Computed values

Crystal, Symmetry, Case, Functional, Generalised configuration coordinate offset ΔQ between the -1 and -2 charge states [amu^½ Å], "max. atomic displacement, -1/-2 [Å]"
C, Fd-3m, "Be on C's site next to O on C's site, net spin 1 μB at charge -1 and 0 μB at charge -2", HSE06, 0.62, 0.14